Computed values

gaseous Mn(OH)2⁺, quintet, cation of: dihydroxomanganese
functional: ωB97X-D3(BJ)
Hirshfeld charge on the Mn atom: 1.00 e
Hirshfeld charge on each hydroxo ligand: 0.00 e
Hirshfeld spin population on the Mn atom: 3.85
Hirshfeld spin population on each hydroxo ligand: 0.08

gaseous Hf(NEtMe)2, name: bis(ethylmethylamido)hafnium
functional: ωB97M-V without VV10//ωB97X-D3(BJ)
remark: not checked against measurements
mean static electronic polarizability: 25.8 Å³

CO₂ on CsCl-structured RuSi(110), mixed Ru/Si termination
functional: detailed balance with unit sticking on r²SCAN+rVV10//rev-vdW-DF2
remark: the same calculation in rev-vdW-DF2 missed its lab check on binding energies
log10 of the desorption rate constant in s⁻¹ (200 °C): 11.7
log10 of the desorption rate constant in s⁻¹ (300 °C): 12.0
log10 of the desorption rate constant in s⁻¹ (400 °C): 12.2

clean (0001) facet of Ru, reaction [C2H2N3]H* + Ru(EtCp)2 → [C2H2N3]Ru(EtCp)* + EtCpH (Ru(EtCp)2 = bis(ethylcyclopentadienyl)ruthenium) at a full inhibitor layer of 1,2,4-triazole (bound by triazole → C2H3N3*; 3.8 per nm²), less one molecule per cell,, 1.57 nm² supercell
functional: r²SCAN+rVV10
remark: an unconfirmed saddle
reacting H-C distance at the transition state: 1.29 Å
reacting Ru-N distance at the transition state: 2.20 Å
reacting N-H distance at the transition state: 1.42 Å
reacting Ru-C distance at the transition state (shortest of 5): 2.49 Å
reacting Ru-C distance at the transition state (longest of 5): 3.70 Å

ring fragment cyclo[CH₂CHCHCHCHCH] adsorbed on the Si-terminated Mo₅Si₃(110) facet
functional: optB88-vdW//rev-vdW-DF2
remark: the same calculation in rev-vdW-DF2 missed its lab check
formation energy (against CH4(g) and H2(g)): 5.41 eV

regular In-O bond near the a-Al₂O₃/a-InGaZnO₄ interface, 3.3 Å into the amorphous InGaZnO4 from interface 2, total charge 0, reaction: In-O + NH3 → In-NH2 + H-O
functional: HSE06 + transition-state theory with a kT/h prefactor
remark: one path at one site in one model; not checked against measurements
log10 of the zero-point-corrected forward rate per second (at 125 °C): 1.4
log10 of the zero-point-corrected forward rate per second (at 400 °C): 6.3
log10 of the zero-point-corrected reverse rate per second (at 125 °C): 6.6
log10 of the zero-point-corrected reverse rate per second (at 400 °C): 9.4

Si [P6₃/mmc], Si-site Bi substitution at the I3 (T2) fault lying in the (0001) plane, charge state +1
functional: r²SCAN (VASP)
Bader charge of Bi (on the site nearest the fault plane): -0.3 e
shortest Bi-Si distance (on the site nearest the fault plane): 2.615 Å
displacement of Bi off its site (on the site nearest the fault plane): 0.01 Å
Bader charge of Bi (far from the fault): -0.3 e
shortest Bi-Si distance (far from the fault): 2.617 Å
displacement of Bi off its site (far from the fault): 0.02 Å

a-In–Ga–Zn–O with cation ratio In:Ga:Zn = 4:2:3, Ga atom (with a share of the trapped electrons; neighbours O at 1.86, 1.89 and 1.90 Å; nearest metal In at 2.69 Å; 1.5 Å from the defect) at an O vacancy (charge 0; the missing O was bonded to 1 In, 1 Ga and 1 Zn; nearest metals Ga at 1.5 Å, In at 1.7 Å, Zn at 2.3 Å, In at 3.2 Å and Zn at 3.4 Å)
functional: LAK on r²SCAN geometries
remark: such values missed their lab check; a learned potential made the glass; the sign means little, as η is near 1
quadrupole coupling C_Q of ⁷¹Ga: -13.7 MHz
field-gradient asymmetry η: 0.91

α-quartz O₂Si [P3₂21], native O interstitial paired with interstitial H (Oᵢ–Hᵢ), total spin moment of 1 μB in the 0 charge state and 0 μB in the -1 charge state, with a metastable structure in the -1 charge state
functional: HISS
remark: this method missed its lab check
transition level above valence band (0/-1): 3.64 eV
transition level below conduction band (0/-1): 5.34 eV

interstitial F in amorphous InGaZnO4 of low density (5.24 g/cm³), charge -1, as a fluoride ion, with F bonded to Zn at 2.01 Å, In at 2.16 Å
functional: r²SCAN
remark: a learned potential made the glass
highest harmonic wavenumber of the defect's atoms, with the host held: 340 cm-1
Bader charge of that F: -0.78 e

amorphous Al₂O₃ with 7.2 OH/nm², reaction O-H* + MoO2Cl2 → O-MoO2Cl* + HCl at a full inhibitor layer of (diethylamino)trimethylsilane (bound by SiMe3(NEt2) + H* → SiC3H9* + C4H11N; 2.7 per nm²), less one molecule per cell,, 10 Pa gas pressure, 1.11 nm² cell
functional: transition-state theory on r²SCAN+rVV10
remark: not checked against measurements; one patch of a glass that a learned potential made; the slab has a lower form; with estimated vibrations
log10 of the net rate per site in s⁻¹, ignoring competing reactions (250 °C): 0.2
log10 of the net rate per site in s⁻¹, ignoring competing reactions (400 °C): 0.0
log10 of the net rate per site in s⁻¹, ignoring competing reactions (550 °C): -0.1

gaseous Rh(iPr-amd)(CO)⁺, doublet, cation of: carbonyl(N,N'-diisopropylacetamidinato)rhodium
functional: ωB97X-D3(BJ)
Hirshfeld charge on the Rh atom: 0.42 e
Hirshfeld charge on the N,N'-diisopropylacetamidinato ligand: 0.49 e
Hirshfeld charge on the carbonyl ligand: 0.09 e
Hirshfeld spin population on the Rh atom: 0.50
Hirshfeld spin population on the N,N'-diisopropylacetamidinato ligand: 0.51
Hirshfeld spin population on the carbonyl ligand: -0.01

monoclinic ZrO2 [P21/c], Al on Zr's site, charge -1
functional: r²SCAN
Bader charge of O (mean over 3 atoms 1.9 Å from the defect's centre): -1.39 e
Bader charge of O (one atom 2.0 Å from the defect's centre): -1.43 e
Bader charge of O (mean over 2 atoms 2.1 Å from the defect's centre): -1.41 e
Bader charge of O (one atom 2.8 Å from the defect's centre): -1.30 e
Bader charge of Zr (one atom 3.1 Å from the defect's centre): 2.65 e
Bader charge of Zr (one atom 3.3 Å from the defect's centre): 2.65 e

hydroxylated monoclinic HfO₂ (1̄11) facet with 2.3 terminal OH and 2.3 μ-OH groups per nm², surface Hf atom (bonded to 6 O, and to C of the adsorbate; 1.6 Å below the adsorbate-free surface's top heavy atom) beside intact adsorbed AlEt3, areal coverage of 0.76 per square nanometer
functional: PBEsol ΔSCF on r²SCAN+rVV10 geometries
remark: its lab check passed, but had no case like this; its calibration, in a metal, may not carry over; a bond of the surface opens; less sure for a transition metal in a compound
core-level Hf 4f7/2 binding energy (from the vacuum level of the adsorbate-free surface, calibrated to one measured line): 20.97 eV

gas-phase WF₃⁺ production via e⁻ + WF₃(OH) → WF₃⁺ + OH + 2e⁻
functional: ωB97M-V//ωB97X-D3(BJ)
remark: not checked against measurements; a ground state's spin is unsure; spin-contaminated
thermochemical threshold energy at 0 K: 13.00 eV

shorted capacitor of polar (Pca21) Hf0.5Zr0.5O2 (001) on Ti-ended TiN(111) and under W(110), 8 cation planes thick, ordered alloy, rock-salt TiN and bcc W strained to fit the film, abrupt single-domain model, polarization counted from cubic fluorite
functional: LDA on r²SCAN+rVV10 geometries
remark: not checked against measurements
difference between the polarities in the two interfaces' mean electron barrier (polarized up minus down): 0.50 eV
energy difference between the polarities (polarized up minus down): -0.59 J/m²